Calculated properties

We ran harmonic transition-state theory on r2SCAN+rVV10//rev-vdW-DF2 on Ni(iPr-amd)2* → Ni(CH₃CH(CH₂)NC(CH₃)NCH(CH₃)CH₃)(iPr-amd)* + H* on Al/Ni-terminated NiAl(110) with 2.4 CH₃ per nm² preadsorbed (1.64 nm² cell, iPr-amd: N,N'-diisopropylacetamidinate) (remark: the same calculation in rev-vdW-DF2 missed its lab check on clean surfaces' barriers; any barrier to entering the layer is left out; DFT didn't follow the whole path; may be too fast, as any rise to the separated fragments isn't counted) and found that its log10 of the reaction probability per collision from the gas (300 °C, if the layer doesn't block it) is 0.0.
When the surface reaction Rh(CH₂CHCH₂)(CO)₂* → Rh(CH₂CHCH)(CO)₂* + H* over MnP-structured RhSi(011), Si-terminated, axes b < a < c, with a preadsorbed I density of 7.6 per nm² (surface cell area 1.58 nm²) is calculated with harmonic transition-state theory on r2SCAN+rVV10//rev-vdW-DF2 (remark: the same calculation in rev-vdW-DF2 missed its lab check on clean surfaces' barriers; the layer rearranges into a higher form than its reference, and a lower one may exist; only an estimate, as no saddle converged; may be too fast, as any rise to the separated fragments isn't counted), the log10 of the reaction probability per collision from the gas (300 °C, if the layer doesn't block it) is -27.6.
We ran harmonic transition-state theory on optB88-vdW//rev-vdW-DF2 on the reaction SiH3CH3* → SiH2CH3* + H* on Si-terminated TaSi2(10-12) precovered with 6.5 I per nm² (1.53 nm² cell) (remark: the same calculation in rev-vdW-DF2 missed its lab check on clean surfaces' barriers; the barrier may be far too high, as the path may not begin at the reactant's lowest pose; the surface itself rearranges; the layer rearranges into a higher form than its reference, and a lower one may exist; the search may have missed a lower arrangement of the layer; the barrier may be far too high, as the top wasn't joined to the reactant; getting through the layer probably has a higher barrier; no saddle, as the path falls straight to the products) and found that its log10 of the reaction probability per collision from the gas (300 °C, if the layer doesn't block it) is -14.9.
When the reaction chd* → cyclo[CH2CHCHCHCHCH]* + H* on Ru(0001) precovered with 1.9 chd per nm² (1.59 nm² cell, chd: 1,3-cyclohexadiene) is calculated with harmonic transition-state theory on optB88-vdW//rev-vdW-DF2 (remark: the same calculation in rev-vdW-DF2 missed its lab check on clean surfaces' barriers; any barrier to entering the layer is left out; may be too fast, as any rise to the separated fragments isn't counted), the log10 of the reaction probability per collision from the gas (300 °C, if the layer doesn't block it) is 0.0.
When IrCl(CO)₃(a) → IrCl(CO)₂(a) + CO(a) on chlorine-precovered iridium (111) at 6.8 Cl nm⁻² (surface cell area 1.03 nm²) is calculated with harmonic transition-state theory on RPBE//rev-vdW-DF2 (remark: the layer rearranges into a higher form than its reference, and a lower one may exist; may be too fast, as any rise to the separated fragments isn't counted), the log10 of the reaction probability per collision from the gas (300 °C, if the layer doesn't block it) is -17.2.
We ran harmonic transition-state theory on optB88-vdW//rev-vdW-DF2 on the reaction Mo(CH2CHCH2)Cp(CO)2* → Mo(CH2CHCH2)(CO)2* + (Cp)* on Mo(321) precovered with 1.8 (Cp) per nm² (surface cell area 1.67 nm²) (remark: the same calculation in rev-vdW-DF2 missed its lab check on clean surfaces' barriers; the barrier may be far too high, as the path may not begin at the reactant's lowest pose; a lower path, on which other bonds change too, may exist; only an estimate, as no saddle converged; may be too fast, as any rise to the separated fragments isn't counted) and found that its log10 of the reaction probability per collision from the gas (300 °C, if the layer doesn't block it) is -4.0.
When the reaction Ni(dmap)2* → Ni(dmap)* + dmap* on Ni/Si-terminated NiSi(111) precovered with 3.9 I per nm² (1.54 nm² cell, dmap: 1-dimethylamino-2-propoxide) is calculated with harmonic transition-state theory on rev-vdW-DF2 (remark: this method missed its lab check on clean surfaces' barriers; any barrier to entering the layer is left out; may be too fast, as any rise to the separated fragments isn't counted), the log10 of the reaction probability per collision from the gas (300 °C, if the layer doesn't block it) is 0.0.
When the reaction Ru(dmbd)(CO)3* → Ru(CO)3* + dmbd* on Al-terminated RuAl(100) precovered with 4.3 C2H5 per nm² (1.61 nm² cell, dmbd: 2,3-dimethylbutadiene) is calculated with harmonic transition-state theory on RPBE//rev-vdW-DF2 (remark: a lower path may have been missed; DFT didn't follow the whole path; may be too fast, as any rise to the separated fragments isn't counted), the log10 of the reaction probability per collision from the gas (300 °C, if the layer doesn't block it) is -32.6.
When the reaction PtF6* → PtF5* + F* on Si-terminated PtSi(011) (axes b < a < c) precovered with 3.8 CH3 per nm² (surface cell area 1.58 nm²) is calculated with harmonic transition-state theory on r2SCAN+rVV10//rev-vdW-DF2 (remark: the same calculation in rev-vdW-DF2 missed its lab check on clean surfaces' barriers; any barrier to entering the layer is left out; no saddle, as the path falls straight to the products; may be too fast, as any rise to the separated fragments isn't counted; further bonds break past the saddle), the log10 of the reaction probability per collision from the gas (300 °C, if the layer doesn't block it) is 0.0.
We ran harmonic transition-state theory on RPBE//rev-vdW-DF2 on the surface reaction Ta(CH₃)₃Cl₂(a) → Ta(CH₃)₂Cl₂(a) + CH₃(a) on Al-terminated Al₃Ta(110) with H preadsorbed at 17.2 atoms nm⁻² (surface cell area 1.4 nm²) (remark: the surface itself rearranges; the layer rearranges into a higher form than its reference, and a lower one may exist; the search may have missed a lower arrangement of the layer; may include a further rebuilding of the surface; any barrier to entering the layer is left out; only an estimate, as no saddle converged; may be too fast, as any rise to the separated fragments isn't counted; DFT didn't follow the whole path) and found that its log10 of the reaction probability per collision from the gas (300 °C, if the layer doesn't block it) is -22.4.
We ran harmonic transition-state theory on optB88-vdW//rev-vdW-DF2 on CH₃CH₂OH* dissociation into CH₂CH₂OH* + H* on the Rh(111) surface at an acac coverage of 1.9 nm⁻² (1.57 nm² cell, acac: acetylacetonate) (remark: the same calculation in rev-vdW-DF2 missed its lab check on clean surfaces' barriers; any barrier to entering the layer is left out) and found that its log10 of the reaction probability per collision from the gas (300 °C, if the layer doesn't block it) is -3.1.
When the reaction Cu(hfac)(cod)* → Cu(cod)* + hfac* on Al-terminated θ-CuAl2(001) precovered with 21.9 Cu per nm² (1.83 nm² cell, cod: 1,5-cyclooctadiene, hfac: hexafluoroacetylacetonate) is calculated with harmonic transition-state theory on rev-vdW-DF2 (remark: this method missed its lab check on clean surfaces' barriers; the saddle has no imaginary mode on a rigid slab; the surface itself rearranges; counts from the reactant's rearranged layer; the layer is metastable; an earlier saddle may be higher; may be too fast, as any rise to the separated fragments isn't counted), the log10 of the reaction probability per collision from the gas (300 °C) is 0.0.
We ran harmonic transition-state theory on optB88-vdW//rev-vdW-DF2 on the reaction Ti(CH3)Cl3* → TiCl3* + CH3* on Al-terminated γ-TiAl(110) precovered with 8.8 Cl per nm² (surface cell area 1.37 nm²) (remark: the same calculation in rev-vdW-DF2 missed its lab check on clean surfaces' barriers; the layer has a lower arrangement that the search missed; the surface itself rearranges; counts from the reactant's rearranged layer; the top may be too high, as its layer is in a higher form than the reactant's; the search may have missed a lower arrangement of the layer; may include a further rebuilding of the surface; the layer is metastable; no saddle, and the path may rise further; may be too fast, as any rise to the separated fragments isn't counted) and found that its log10 of the reaction probability per collision from the gas (300 °C, if the layer doesn't block it) is -19.0.
When SiH₃Cl* → SiH₃* + Cl* over Ni-terminated δ-Ni₂Si(100) (axes b < a < c) in the presence of 13.4 Si per nm² (surface cell area 1.05 nm²) is calculated with harmonic transition-state theory on RPBE//rev-vdW-DF2, the log10 of the reaction probability per collision from the gas (300 °C) is -10.8.
We ran harmonic transition-state theory on optB88-vdW//rev-vdW-DF2 on the reaction SiH2Cl2* → SiH2Cl* + Cl* on Si-terminated NiSi2(111) precovered with 5.2 CH2CHCH2 per nm² (1.15 nm² cell) (remark: the same calculation in rev-vdW-DF2 missed its lab check on clean surfaces' barriers; the layer has a lower arrangement that the search missed; the surface itself rearranges; the layer rearranges into a higher form than its reference, and a lower one may exist; the search may have missed a lower arrangement of the layer; the barrier may be too low, as DFT didn't follow the whole path) and found that its log10 of the reaction probability per collision from the gas (300 °C, if the layer doesn't block it) is -13.0.
When the dissociation of adsorbed SiHCl₃ into adsorbed SiHCl₂ and adsorbed Cl on the Si-terminated (011) surface of IrSi (b < a < c setting) precovered with 7.6 Si per nm² (surface cell area 1.57 nm²) is calculated with harmonic transition-state theory on RPBE//rev-vdW-DF2 (remark: the saddle is mainly another motion than the bond's breaking), the log10 of the reaction probability per collision from the gas (300 °C) is -11.1.
We ran harmonic transition-state theory on RPBE//rev-vdW-DF2 on the reaction Ti(N(CH3)2)3(Cp)* → Ti(N(CH3)2)2(Cp)* + N(CH3)2* on Si-terminated C54-TiSi2(111) precovered with 13.2 H per nm² (surface cell area 1.82 nm²) (remark: the surface itself rearranges; counts from the reactant's rearranged layer; the top may be too high, as its layer is in a higher form than the reactant's; the search may have missed a lower arrangement of the layer; may include a further rebuilding of the surface; may be too fast, as any rise to the separated fragments isn't counted) and found that its log10 of the reaction probability per collision from the gas (300 °C, if the layer doesn't block it) is -24.3.
We ran harmonic transition-state theory on rev-vdW-DF2 on the reaction ScCp3* → ScCp2* + (Cp)* on Al/Sc-terminated Al3Sc(111) precovered with 6.9 CH3 per nm² (2.03 nm² cell) (remark: this method missed its lab check on clean surfaces' barriers; the surface itself rearranges; the layer rearranges into a higher form than its reference, and a lower one may exist; any barrier to entering the layer is left out; only an estimate, as no saddle converged; may be too fast, as any rise to the separated fragments isn't counted) and found that its log10 of the reaction probability per collision from the gas (300 °C, if the layer doesn't block it) is -7.5.
When the reaction SiH3CH3* → CH3* + SiH3* on Si-terminated tetragonal WSi2(112) precovered with 6.4 Br per nm² (1.24 nm² cell) is calculated with harmonic transition-state theory on r2SCAN+rVV10//rev-vdW-DF2 (remark: the same calculation in rev-vdW-DF2 missed its lab check on clean surfaces' barriers; the layer has a lower arrangement that the search missed; the surface itself rearranges; the layer rearranges into a higher form than its reference, and a lower one may exist; only an estimate, as no saddle converged), the log10 of the reaction probability per collision from the gas (300 °C, if the layer doesn't block it) is -26.0.
We ran harmonic transition-state theory on optB88-vdW//rev-vdW-DF2 on the reaction SiH2I2* → SiH2I* + I* on Si-terminated NbSi2(10-12) precovered with 5.2 I per nm² (1.53 nm² cell) (remark: the same calculation in rev-vdW-DF2 missed its lab check on clean surfaces' barriers; a lower path, on which other bonds change too, may exist) and found that its log10 of the reaction probability per collision from the gas (300 °C, if the layer doesn't block it) is -8.3.
We ran harmonic transition-state theory on RPBE//rev-vdW-DF2 on cleavage of SiH₃N(CH₃)₂* into SiH₂N(CH₃)₂* + H* on a CoSi₂(111) slab terminated by Si and pre-covered by 3.6 CO per nm² (surface cell area 1.12 nm²) (remark: any barrier to entering the layer is left out; may be too fast, as any rise to the separated fragments isn't counted) and found that its log10 of the reaction probability per collision from the gas (300 °C, if the layer doesn't block it) is -15.1.
We ran harmonic transition-state theory on optB88-vdW//rev-vdW-DF2 on the step SiH₃N(CH₃)₂* → SiH₂N(CH₃)₂* + H* on Cp-precovered CoSi(100) (Co/Si termination, 1.9 Cp nm⁻²) (surface cell area 1.56 nm²) (remark: the same calculation in rev-vdW-DF2 missed its lab check on clean surfaces' barriers; may be too fast, as any rise to the separated fragments isn't counted) and found that its log10 of the reaction probability per collision from the gas (300 °C, if the layer doesn't block it) is 0.0.
When the dissociation of MoO₂Br₂* into MoO₂Br* and Br* on the Si-terminated (112) surface of tetragonal MoSi₂ precovered with 16.9 Si/nm² (surface cell area 1.24 nm²) is calculated with harmonic transition-state theory on optB88-vdW//rev-vdW-DF2 (remark: the same calculation in rev-vdW-DF2 missed its lab check on clean surfaces' barriers; the layer has a lower arrangement that the search missed; the surface itself rearranges; counts from the reactant's rearranged layer; the top may be too high, as its layer is in a higher form than the reactant's; may be too fast, as any rise to the separated fragments isn't counted), the log10 of the reaction probability per collision from the gas (300 °C) is 0.0.
When cleavage of SiHCl₃* into SiHCl₂* + Cl* on a Mo₃Si(110) slab terminated by Si and pre-covered by 3.0 CO per nm² (surface cell area 1.35 nm²) is calculated with harmonic transition-state theory on RPBE//rev-vdW-DF2 (remark: any barrier to entering the layer is left out; DFT didn't follow the whole path), the log10 of the reaction probability per collision from the gas (300 °C, if the layer doesn't block it) is -8.7.